First-principles data

Compound	Symmetry	Case	Method	Remark	Substitution energy [eV]
Y2Pd3ZnSi4	P-4m2	Ni substituting for Pd (5-fold site), 1 in 12	PET-OMat-S (machine-learned potential)	-	-0.13
Sc6IrTe2	P31m, no. 157	selenium dopant on a tellurium site, sublattice concentration 1/12	r²SCAN	-	-0.69
ordered PbSe0.5Te0.5	Pm, no. 6	arsenic dopant on a tellurium site (site 3 of 3), sublattice concentration 1/6	HSE06	doubtful	1.45
high-temperature tetragonal niobium oxyphosphate	-	vanadium dopant on a niobium site, sublattice concentration 1/4	revTPSS	doubtful: it includes the strain energy of another functional's geometry	2.22
Sc2Ir	Fd-3m, no. 227	titanium dopant on a scandium site (6-fold site), sublattice concentration 1/16	PBEsol	-	-0.23
cubic hafnium(IV) nitride	I-43d, no. 220	magnesium dopant on a hafnium site, sublattice concentration 1/24	r²SCAN	doubtful	4.57
Cr4Al13Si4	I-4m2, no. 119	tin dopant on a silicon site, sublattice concentration 1/8	MACE-MPA-0 (machine-learned potential)	-	1.25
Ir3RhAl4	I4/mmm	Pb substituting for Al, 1 in 16	r2SCAN+SOC	doubtful: it includes the strain energy of another functional's geometry	4.83
Ag2HgSnSe4	Pmn21	In substituting for Ag, 1 in 8	LDA	doubtful: it includes the strain energy of another functional's geometry	0.18
černýite (copper cadmium tin sulfide)	-	mercury dopant on a copper site, sublattice concentration 1/8	r²SCAN	-	1.42
sinoite (disilicon dinitride oxide)	-	iridium dopant on a silicon site, sublattice concentration 1/24	HSE06	-	8.37
zircon gadolinium vanadate	-	europium dopant on a gadolinium site, sublattice concentration 1/6	r²SCAN	doubtful: the run may have ended in a false, metastable or unconverged electronic or spin state	1.78
Y3AsTe2	P-3m1	Sc substituting for Y (next to 3 As and 3 Te), 1 in 12	TM	doubtful: it includes the strain energy of another functional's geometry	0.58
SrCu4As2	P42/mnm, no. 136	silver dopant on a copper site, sublattice concentration 1/16	PBEsol	-	0.12
K2NiF4-type dicalcium silicate	-	tin dopant on a silicon site, sublattice concentration 1/9	AM05	doubtful: it includes the strain energy of another functional's geometry	5.53
Ba2CdAsBi	Cmc21, no. 36	carbon dopant on an arsenic site, sublattice concentration 1/6	r²SCAN	-	5.03
NbSe2 (niobium diselenide)	P63/mmc, no. 194	phosphorus dopant on a selenium site (site 2 of 2), sublattice concentration 1/32	r2SCAN+D3(BJ)-ATM+SOC	doubtful: the cells may differ in a second way, such as a distortion that only some of them made, so their differences needn't come from the stated change	1.36
LiZr3	I4/mmm, no. 139	hafnium dopant on a lithium site, sublattice concentration 1/8	LDA	doubtful: it includes the strain energy of another functional's geometry	-0.39
InSe (indium monoselenide)	Pmmn, no. 59	cadmium dopant on an indium site (6-fold site), sublattice concentration 1/12	HSE06	doubtful: it includes the strain energy of another functional's geometry	-0.04
CuNO3 (copper(I) nitrate)	R-3c, no. 167	silver dopant on a copper site, sublattice concentration 1/8	LDA	doubtful: it includes the strain energy of another functional's geometry	0.59
Ta2W2S7Te	P3m1, no. 156	vanadium dopant on a tungsten site (next to 3 S and 3 Te), sublattice concentration 1/8	r2SCAN+D3(BJ)	doubtful: the cells may differ in a second way, such as a distortion that only some of them made, so their differences needn't come from the stated change	-0.47
AuSiAs	P1, no. 1	tin dopant on a silicon site (site 2 of 2), sublattice concentration 1/12	r²SCAN	-	0.38
BaMg5Al2	Immm	Si substituting for Al, 1 in 16	PBEsol	-	-0.53
Mg2Si	P-62m	As substituting for Si (site 2 of 2), 1 in 18	optB88-vdW	doubtful: it includes the strain energy of another functional's geometry	-1.34